DFT results

According to RPBE ΔSCF on r²SCAN+rVV10 geometries, a surface Ta atom (bonded to 10 Ta, and to Si of the adsorbate; level with the adsorbate-free surface's top heavy atom) beside the adsorbed product of the step SiH2Cl* → SiH2* + Cl* (earlier: SiH2Cl2 dissociates at its bond to Cl) on bare Ta(110) (coverage 0.81 per nm²) (remark: its lab check passed, but had no case like this; the product may have lower forms) has a core-level Ta 4f7/2 binding energy (from the Fermi level, calibrated to one measured line) of 21.77 eV and a core-level Ta 4f7/2 binding-energy shift (relative to the substrate's own line) of 0.20 eV. At the PBEsol ΔSCF on r²SCAN+rVV10 geometries level, a surface Ta atom (bonded to H and 5 N; 0.6 Å below the adsorbate-free surface's top heavy atom) beside intact adsorbed SiH(NMe2)3 on distorted, bare (100) slab of cubic TaN (θ = 0.65 nm⁻²) (remark: its lab check passed, but had no case like this; the thin slab distorts; the surface is metastable, as it has a lower form; the slab is probably too thin, so it may be 0.4 eV off; its calibration, in a metal, may not carry over) shows a core-level Ta 4f7/2 binding energy (from the Fermi level, calibrated to one measured line) of 23.67 eV.